Calculated properties

AlZn2Ca (R-3m), fixed CaCu2Al cell | DFT-PBEsol | electron-phonon resistivity at 300 K: 18 uOhm cm
Al2BAs3 (Imm2), (100) plane strained biaxially by +0.5% | DFT-PBEsol | cell parameter a: 3.742 Å | lattice parameter b: 11.46 Å | unit cell dimension c: 5.487 Å | mass density: 4.088 g/cm3 | mean nearest-neighbour (NN) spacing: 2.217 Å | minimum first-shell distance around Al: 2.426 Å
RuTi2 (P4/mmm) | optB88-vdW | calculated E_gap: 0.0 eV
TiMoGeC3 (P3m1), +1.6% biaxial strain in the (0001) plane | DFT-r2SCAN | lowest q = 0 optical phonon frequency ν_opt (minus sign if imaginary): 65.38 cm-1